Calculated properties

Q: What does DFT-HSE06 give for the (11-20) surface of InAlAs2 (P3m1) (4.1 Å film)?
A: The VBM depth below vacuum is 5.98 eV.

Task: estimate the DFT-r2SCAN result for BaLaFeO4 (I4mm).
Answer: net magnetic moment μ 0.68 μ_B/atom

Task: estimate the DFT-HSE06 result for Ca2Bi2TeSe3Br2 (Cm).
Answer: calculated band-gap energy 2.20 eV

Task: estimate the HSE12s result for Ti9Sc2Al25 (Cm) (close pair).
Answer: D(E) averaged from about 0.4 eV below to about 0.4 eV above EF 0.428 states/eV per atom

Q: What does DFT-r2SCAN give for Ge substituting for Ga in PbGaBO4 (Pnma) (1 in 4)?
A: The substitutional energy is 2.26 eV.

Task: estimate the DFT-PBEsol result for cobalt replacing copper (CoCu) in Sr3Ni4Cu4 (I-42m) (1 in 12).
Answer: substitutional energy 0.99 eV

Task: estimate the DFT (LDA) result for HfVGa (P4/nmm).
Answer: D(E) averaged from about 0.2 eV below to about 0.2 eV above EF 0.893 states/eV per atom

Task: estimate the vdW-DF-cx result for Sn3SbBi3 (P-1).
Answer: D(E) averaged from about 0.4 eV below to about 0.4 eV above EF 0.556 states/eV per atom

Q: What does DFT-PBEsol give for europium replacing gadolinium (EuGd) in GdCuO2 (P6_3/mmc) (1 in 8)?
A: The total spin moment per cell is 55 Bohr magnetons and the largest local magnetic moment (spin contribution) is 6.776 Bohr magnetons.

Task: estimate the mBEEF result for Cd substituting for Ag in LaY4Ag (P4/mmm) (1 in 4).
Answer: D(E) averaged from about 0.4 eV below to about 0.4 eV above EF 1.431 states/eV per atom

Q: What does DFT (LDA) give for Zr substituting for Ga (2-fold site) in FeGa3 (P42/mnm) (1 in 24) (remark: doubtful: it includes the strain energy of another functional's geometry)?
A: The substitutional energy is 0.58 eV.

Q: What does r²SCAN+D3(BJ) give for a neutral selenium vacancy defect (VSe) (site 7 of 9) in Ti2Sn3SSe9 (P1) (30-atom cell, from the pure elements) (remark: doubtful: it includes the strain energy of another functional's geometry)?
A: The formation enthalpy is 0.93 eV.

Q: What does DFT-HSE06 give for a neutral interstitial hydrogen atom (H_i) in RbTe (P-62m) (36-atom cell) (remark: doubtful)?
A: The calculated largest gap near EF is 0.926 eV.

Q: What does DFT-r2SCAN give for a (010) slab of V3WRu2 (Cmmm) (6.4 Å film)?
A: The surface energy σ is 3.21 J/m².

Q: What does DFT-PBEsol give for silicon replacing arsenic (SiAs) in Sc4AsTe3 (Cmmm) (1 in 4)?
A: The substitutional energy is 1.13 eV.

Task: estimate the DFT (LDA) result for indium replacing aluminum (InAl) (site 6 of 6) in PtNiCu2Al6 (P3m1) (1 in 24) (remark: doubtful: it includes the strain energy of another functional's geometry).
Answer: substitutional energy 0.76 eV

Task: estimate the DFT-r2SCAN result for Co substituting for Ru (site 4 of 7) in Ru7Ir5 (P3m1) (14.3% Co).
Answer: a-axis length 2.710 Å, unit cell dimension c 25.71 Å, avg. dopant–NN distance (12 neighbors) 2.631 Å and relative variation of the volume per atom -1.268 %

Task: estimate the DFT-PBEsol result for a neutral copper vacancy defect (VCu) (site 2 of 3) in Cu2GeTe3 (copper germanium telluride) (Fdd2) (24-atom cell).
Answer: D(E) averaged from about 0.4 eV below to about 0.4 eV above EF 0.317 states/eV per atom

Task: estimate the r²SCAN+D3(BJ)-ATM result for a (110) slab of PdAsO4 (I4_1md) (6.9 Å film).
Answer: D(E) averaged from about 0.2 eV below to about 0.2 eV above EF 0.380 states/eV per atom

Q: What does DFT-r2SCAN give for TaMoC2 (P4/mmm)?
A: The ρ_calc is 11.58 g/cm3, the average nearest-neighbor distance is 2.207 Å, the mean interatomic distance between tantalum and its 6 nearest neighbouring atoms is 2.209 Å and the mean interatomic distance between molybdenum and its 6 nearest neighbouring atoms is 2.209 Å.

Q: What does DFT-r2SCAN give for a (010) slab of Au6Ag5Ge (C2/m) (8.6 Å film)?
A: The vacuum work function is 4.41 eV.

Task: estimate the MS-B86bl result for a neutral interstitial hydrogen atom (H_i) in YbCuPbSe3 (Cmcm) (36-atom cell).
Answer: D(E) averaged from about 0.4 eV below to about 0.4 eV above EF 0.578 states/eV per atom

Task: estimate the DFT (LDA) result for neutral germanium on the gold site (GeAu) in Ba3Au2Ge4 (C2/m) (27-atom cell).
Answer: D(E) averaged from about 0.4 eV below to about 0.4 eV above EF 0.467 states/eV per atom

Q: What does DFT-HSE06 give for ordered CaZn0.5Cd0.5P (P2/m)?
A: The mean interatomic distance between phosphorus and its 7 nearest neighbouring atoms is 2.799 Å.